When Mn on Ga's site at the perfect basal screw dislocation in gallium nitride (P63mc, hexagonal) (Burgers vector 1/3⟨11-20⟩, line along ⟨11-20⟩, core structure: shuffle set, in the middle of a six-membered ring, one defect per 12.7 Å of line) is calculated with r²SCAN (remark: this method missed its lab check in Si), the binding energy to the dislocation (positive = attractive) at a Fermi level 0.16 eV above the VBM is 0.80 eV and the binding energy to the dislocation (positive = attractive) at a Fermi level 2.15 eV above the VBM is 0.85 eV.
We ran r²SCAN on interstitial Pt at the perfect 60° dislocation in silicon (Fd-3m, cubic) (Burgers vector 1/2⟨110⟩, line along ⟨110⟩, glide plane (111), core structure: glide set, with a 5/7 ring and its core atoms paired along the line, one defect per 15.4 Å of line) (remark: this method missed its lab check) and found that its binding energy to the dislocation (positive = attractive) at a Fermi level 0.21 eV above the VBM is 1.46 eV and its binding energy to the dislocation (positive = attractive) at a Fermi level 0.34 eV above the VBM is 1.46 eV.
We ran dielectric-dependent r²SCAN hybrid on r²SCAN geometries on Mo on Si's site at the C core of the basal 30° Shockley partial in silicon carbide (P63mc, hexagonal) (4H polytype, Burgers vector 1/3⟨1-100⟩, line along ⟨11-20⟩, glide plane (0001), core structure: glide set, with its core atoms paired along the line, one defect per 12.3 Å of line) (remark: the same calculation in r2SCAN missed its lab check in Si) and found that its binding energy to the dislocation in charge state 0 (positive = attractive) is 0.97 eV.
We ran GGA-PBEsol on Rh on W's site at the ⟨100⟩ edge dislocation in tungsten (Im-3m, cubic) (Burgers vector ⟨100⟩, line along ⟨011⟩, glide plane (011), one defect per 8.9 Å of line) (remark: the same calculation in r2SCAN missed its lab check) and found that its segregation energy to the dislocation, sign chosen so that positive means attraction is 1.89 eV.
We ran dielectric-dependent r²SCAN hybrid on r²SCAN geometries on interstitial O at the threading edge (a-type) dislocation in AlN (P63mc) (Burgers vector 1/3⟨11-20⟩, line along [0001], glide plane (1-100), core structure: 4 ring, one defect per 10.0 Å of line) (remark: the same calculation in r2SCAN missed its lab check in Si; the clean core has a lower form, which was corrected for; the core shifts or is rebuilt, so it depends on the defects' spacing) and found that its defect–dislocation interaction energy at EF = Eg/2 above the VBM, attraction counted as positive, charge -1 at the core and 0 in bulk is 5.44 eV.
We ran HSE06 on r²SCAN geometries on Be on In's site at the P core of the perfect 60° dislocation in indium phosphide (F-43m, cubic) (Burgers vector 1/2⟨110⟩, line along ⟨110⟩, glide plane (111), core structure: glide set, with a 5/7 ring and a single period, one defect per 16.7 Å of line) (remark: the same calculation in r2SCAN missed its lab check in Si; includes the potential of a charged line, which depends on the cell) and found that its binding energy to the dislocation (positive = attractive) at a Fermi level 0.81 eV above the VBM is 0.77 eV and its binding energy to the dislocation (positive = attractive) at a Fermi level 1.2 eV above the VBM is 0.24 eV.
When Ar on Nb's site at the 1/2⟨111⟩ screw dislocation in Nb (Im-3m) (Burgers vector 1/2⟨111⟩, line along ⟨111⟩, one defect per 8.5 Å of line) is calculated with RPBE on PBEsol geometries (remark: the same calculation in r2SCAN missed its lab check in other metals), the segregation energy to the dislocation, sign chosen so that positive means attraction is 0.60 eV.
We ran dielectric-dependent r²SCAN hybrid on r²SCAN geometries on interstitial H at the Sb core of the 90° Shockley partial in gallium antimonide (F-43m, cubic) (Burgers vector 1/6⟨112⟩, line along ⟨110⟩, glide plane (111), core structure: glide set, with the double-period reconstruction, one defect per 17.3 Å of line) (remark: the same calculation in r2SCAN missed its lab check in Si; includes the potential of a charged line, which depends on the cell; an electronic state is unsure) and found that its defect–dislocation interaction energy at EF = Eg/2 above the VBM, attraction counted as positive, charge -1 at the core and +1 in bulk is 1.03 eV.
We ran r²SCAN on Na on Zn's site at the Zn core of the 30° Shockley partial in zinc selenide (F-43m, cubic) (Burgers vector 1/6⟨112⟩, line along ⟨110⟩, glide plane (111), core structure: glide set, unreconstructed, one defect per 16.0 Å of line) (remark: this method missed its lab check in Si; includes the potential of a charged line, which depends on the cell) and found that its binding energy to the dislocation in charge state -1 (positive = attractive) is 0.93 eV.
We ran r²SCAN on Ti on C's site at the 90° Shockley partial in carbon (Fd-3m, cubic) (Burgers vector 1/6⟨112⟩, line along ⟨110⟩, glide plane (111), core structure: glide set, with the double-period reconstruction, one defect per 10.1 Å of line) (remark: this method missed its lab check in Si) and found that its binding energy to the dislocation (positive = attractive) at a Fermi level 0.01 eV above the VBM is 4.06 eV and its binding energy to the dislocation (positive = attractive) at a Fermi level 3.88 eV above the VBM is 6.19 eV.
When Sn on Ga's site at the Ga core of the 90° Shockley partial in gallium arsenide (F-43m, cubic) (Burgers vector 1/6⟨112⟩, line along ⟨110⟩, glide plane (111), core structure: glide set, with the double-period reconstruction, one defect per 16.0 Å of line) is calculated with r²SCAN (remark: this method missed its lab check in Si; includes the potential of a charged line, which depends on the cell), the binding energy to the dislocation in charge state +1 (positive = attractive) is 0.79 eV.
When V on Ir's site at the 1/2⟨110⟩ 60° dislocation in iridium (Fm-3m, cubic) (Burgers vector 1/2⟨110⟩, line along ⟨110⟩, glide plane (111), one defect per 8.1 Å of line) is calculated with RPBE on PBEsol geometries (remark: the same calculation in r2SCAN missed its lab check in other metals), the segregation energy to the dislocation, sign chosen so that positive means attraction is 0.21 eV.
When the Ga vacancy at the P core of the 30° Shockley partial in GaP (F-43m) (Burgers vector 1/6⟨112⟩, line along ⟨110⟩, glide plane (111), core structure: glide set, with its core atoms paired along the line, one defect per 15.4 Å of line) is calculated with HSE06 on r²SCAN geometries (remark: the same calculation in r2SCAN missed its lab check in Si; includes the potential of a charged line, which depends on the cell; a neighbour fills the vacancy at the core or in the bulk), the defect–dislocation interaction energy at EF = Eg/2 above the VBM, attraction counted as positive, charge -1 at the core and -2 in bulk is 1.42 eV, the binding energy to the dislocation in charge state +1 (positive = attractive) is 1.23 eV, the binding energy to the dislocation in charge state -2 (positive = attractive) is 1.40 eV and the binding energy to the dislocation in charge state -3 (positive = attractive) is 1.30 eV.
When Si on As's site at the Al core of the 90° Shockley partial in aluminum arsenide (F-43m, cubic) (Burgers vector 1/6⟨112⟩, line along ⟨110⟩, glide plane (111), core structure: glide set, with the double-period reconstruction, one defect per 16.1 Å of line) is calculated with r²SCAN (remark: this method missed its lab check in Si), the binding energy to the dislocation in charge state 0 (positive = attractive) is 0.92 eV.
We ran RPBE on PBEsol geometries on Re on Pt's site at the 1/2⟨110⟩ 60° dislocation in platinum (Fm-3m, cubic) (Burgers vector 1/2⟨110⟩, line along ⟨110⟩, glide plane (111), one defect per 8.3 Å of line) (remark: the same calculation in r2SCAN missed its lab check in other metals; only the best place tried, as it's hardly bound or is repelled) and found that its segregation energy to the dislocation, sign chosen so that positive means attraction is -0.02 eV.